{"compound": "Zr3P4", "space_group": "No. 220", "method": "PET-OMat-S (machine-learned potential)", "formation enthalpy [eV per atom]": -1.09}
{"compound": "TiAs2O6F2", "space_group": "No. 147", "method": "BEEF-vdW", "formation enthalpy [eV per atom]": -1.90}
{"compound": "La4O4TeS", "space_group": "No. 65", "method": "PBEsol", "formation enthalpy [eV per atom]": -3.07}
{"compound": "SrGa2Bi", "space_group": "No. 123", "method": "PBEsol", "formation enthalpy [eV per atom]": -0.34}